compound	space group	functional	result
BaPt2InSn	P21/m	DFT (r2SCAN)	imaginary part of the dielectric constant due to interband transitions at 0.5 eV 70; imaginary part of the dielectric constant due to interband transitions at 0.75 eV 43; imaginary part of the dielectric constant due to interband transitions at 1 eV 34; imaginary part of the dielectric constant due to interband transitions at 1.25 eV 26; imaginary part of the dielectric constant due to interband transitions at 1.5 eV 25; imaginary part of the dielectric constant due to interband transitions at 2 eV 16
Pd4Cu4Au intermetallic	I4/mmm, #139	DFT (r2SCAN)	imaginary part of the dielectric constant due to interband transitions at 3 eV 9.6; imaginary part of the dielectric constant due to interband transitions at 5 eV 5.5
titanium niobium carbide (TiNbC)	R-3m, #166	DFT (r2SCAN)	imaginary part of the dielectric constant due to interband transitions at 3 eV 12; imaginary part of the dielectric constant due to interband transitions at 5 eV 11
Au2InSn2 intermetallic	P21/m, #11	DFT (r2SCAN)	imaginary part of the dielectric constant due to interband transitions at 3 eV 8.5; imaginary part of the dielectric constant due to interband transitions at 5 eV 3.2
Ba2Cu5Zn12	R-3m	DFT (r2SCAN)	imaginary part of the dielectric constant due to interband transitions at 3 eV 9.0; imaginary part of the dielectric constant due to interband transitions at 5 eV 4.8
Ba3Rh7In2 intermetallic	R-3m, #166	DFT (r2SCAN)	imaginary part of the dielectric constant due to interband transitions at 3 eV 11; imaginary part of the dielectric constant due to interband transitions at 5 eV 6.6
Pd6CuAg2 intermetallic	C2/m, #12	DFT (r2SCAN)	imaginary part of the dielectric constant due to interband transitions at 0.5 eV 76; imaginary part of the dielectric constant due to interband transitions at 0.75 eV 67; imaginary part of the dielectric constant due to interband transitions at 1 eV 49; imaginary part of the dielectric constant due to interband transitions at 1.25 eV 35; imaginary part of the dielectric constant due to interband transitions at 1.5 eV 28; imaginary part of the dielectric constant due to interband transitions at 2 eV 18
Y3PdGe3	C2/m	DFT (r2SCAN)	imaginary part of the dielectric constant due to interband transitions at 3 eV 13; imaginary part of the dielectric constant due to interband transitions at 5 eV 9.3
strontium indium germanide (SrInGe)	C2/m, #12	DFT (r2SCAN)	imaginary part of the dielectric constant due to interband transitions at 0.5 eV 13; imaginary part of the dielectric constant due to interband transitions at 0.75 eV 13; imaginary part of the dielectric constant due to interband transitions at 1 eV 13; imaginary part of the dielectric constant due to interband transitions at 1.25 eV 14; imaginary part of the dielectric constant due to interband transitions at 1.5 eV 17; imaginary part of the dielectric constant due to interband transitions at 2 eV 27
Ba3Au4Ga2 intermetallic	C2/m, #12	DFT (r2SCAN)	imaginary part of the dielectric constant due to interband transitions at 3 eV 3.8; imaginary part of the dielectric constant due to interband transitions at 5 eV 6.6
Sr4AsP2	I-42d	r2SCAN+rVV10	imaginary part of the dielectric constant due to interband transitions at 0.5 eV 23; imaginary part of the dielectric constant due to interband transitions at 0.75 eV 9.6; imaginary part of the dielectric constant due to interband transitions at 1 eV 7.5; imaginary part of the dielectric constant due to interband transitions at 1.25 eV 2.9; imaginary part of the dielectric constant due to interband transitions at 1.5 eV 0.76; imaginary part of the dielectric constant due to interband transitions at 2 eV 0.21
Au12Zn3Al intermetallic	P4/mmm, #123	DFT (r2SCAN)	imaginary part of the dielectric constant due to interband transitions at 3 eV 9.7; imaginary part of the dielectric constant due to interband transitions at 5 eV 5.0
Sc2VCo3 intermetallic	P63/mmc, #194	DFT (r2SCAN)	imaginary part of the dielectric constant due to interband transitions at 0.5 eV 73; imaginary part of the dielectric constant due to interband transitions at 0.75 eV 44; imaginary part of the dielectric constant due to interband transitions at 1 eV 40; imaginary part of the dielectric constant due to interband transitions at 1.25 eV 35; imaginary part of the dielectric constant due to interband transitions at 1.5 eV 29; imaginary part of the dielectric constant due to interband transitions at 2 eV 29
copper platinum telluride (Cu3Pt3Te8)	R-3m, #166	r2SCAN+rVV10	imaginary part of the dielectric constant due to interband transitions at 3 eV 8.8; imaginary part of the dielectric constant due to interband transitions at 5 eV 10
LuPdAl intermetallic	P-62m, #189	DFT (r2SCAN)	imaginary part of the dielectric constant due to interband transitions at 3 eV 12; imaginary part of the dielectric constant due to interband transitions at 5 eV 6.6
La8Au2In	C2/m	DFT (r2SCAN)	imaginary part of the dielectric constant due to interband transitions at 3 eV 8.3; imaginary part of the dielectric constant due to interband transitions at 5 eV 5.8
CaLaPt4Sn2 intermetallic	P-6m2, #187	DFT (r2SCAN)	imaginary part of the dielectric constant due to interband transitions at 0.5 eV 72; imaginary part of the dielectric constant due to interband transitions at 0.75 eV 34; imaginary part of the dielectric constant due to interband transitions at 1 eV 26; imaginary part of the dielectric constant due to interband transitions at 1.25 eV 16; imaginary part of the dielectric constant due to interband transitions at 1.5 eV 11; imaginary part of the dielectric constant due to interband transitions at 2 eV 9.4
VZn intermetallic	P4/mmm, #123	DFT (r2SCAN)	imaginary part of the dielectric constant due to interband transitions at 0.5 eV 38; imaginary part of the dielectric constant due to interband transitions at 0.75 eV 22; imaginary part of the dielectric constant due to interband transitions at 1 eV 15; imaginary part of the dielectric constant due to interband transitions at 1.25 eV 13; imaginary part of the dielectric constant due to interband transitions at 1.5 eV 11; imaginary part of the dielectric constant due to interband transitions at 2 eV 19
B2BiO6Sr	C2/c, #15	DFT (r2SCAN)	imaginary part of the dielectric constant due to interband transitions at 3 eV 1.4; imaginary part of the dielectric constant due to interband transitions at 5 eV 0.91
GdSi2	I41/amd	DFT (r2SCAN)	imaginary part of the dielectric constant due to interband transitions at 3 eV 13; imaginary part of the dielectric constant due to interband transitions at 5 eV 9.9
Sc3CuZn2 intermetallic	Cmmm, #65	DFT (r2SCAN)	imaginary part of the dielectric constant due to interband transitions at 3 eV 11; imaginary part of the dielectric constant due to interband transitions at 5 eV 8.6
mercury cadmium indium bromide (HgCd2In2Br6)	P2/m, #10	r2SCAN+rVV10	imaginary part of the dielectric constant due to interband transitions at 0.5 eV 19; imaginary part of the dielectric constant due to interband transitions at 0.75 eV 12; imaginary part of the dielectric constant due to interband transitions at 1 eV 3.9; imaginary part of the dielectric constant due to interband transitions at 1.25 eV 1.5; imaginary part of the dielectric constant due to interband transitions at 1.5 eV 0.85; imaginary part of the dielectric constant due to interband transitions at 2 eV 0.58
AsLaSe	Pnma, #62	r2SCAN+rVV10	imaginary part of the dielectric constant due to interband transitions at 3 eV 9.2; imaginary part of the dielectric constant due to interband transitions at 5 eV 11
Sc4HfIr5	P4/mmm	DFT (r2SCAN)	imaginary part of the dielectric constant due to interband transitions at 3 eV 9.0; imaginary part of the dielectric constant due to interband transitions at 5 eV 18